Simulation summary

compound  case  functional  result
the product complex of the gas-phase ligand exchange Ta(CH3)3Cl2 + Zn(C2H5)2 → Ta(C2H5)(CH3)2Cl2 + Zn(C2H5)(CH3)  singlet  ωB97X-D3(BJ)  interatomic distance R(Ta-C) for the bond cleaved during the reaction 4.68 Å; Ta-C MBO (bond broken on reaction) 0.00; interatomic distance R(Zn-C) for the bond cleaved during the reaction 3.71 Å; Zn-C MBO (bond broken on reaction) 0.00; r_Ta–C (bond formed during the reaction) 2.14 Å; Ta–C Mayer BO (bond made in the reaction) 1.06
exchange reaction TaH2(CH3)Cl2(g) + SiH4(g) → TaH3Cl2(g) + SiH3CH3(g)  -  ωB97X-D3(BJ)  reacting Ta-C bond length in reactant 1 2.12 Å; MBO of the reacting Ta–C bond in reactant 1 1.11; Hirshfeld charge q_Ta in reactant 1 0.59 e; reacting Si-H bond distance in reactant 2 1.48 Å; BO_Mayer(Si–H) of the reacting bond in reactant 2 0.96; charge on the silicon centre in the second reactant by Hirshfeld partitioning 0.29 e
reactant complex (RC) for Ta(CH3)3Cl2 + CH3C(O)OH → Ta(CH3C(O)O)(CH3)2Cl2 + CH4 (protolysis, gas phase)  S = 0  ωB97X-D3(BJ)  interatomic distance R(Ta-C) for the bond cleaved during the reaction 2.17 Å; Ta-C MBO (bond broken on reaction) 1.10; interatomic distance R(H-O) for the bond cleaved during the reaction 0.99 Å; H-O MBO (bond broken on reaction) 0.90; r_Ta–O (bond formed during the reaction) 2.42 Å; Ta–O Mayer BO (bond made in the reaction) 0.25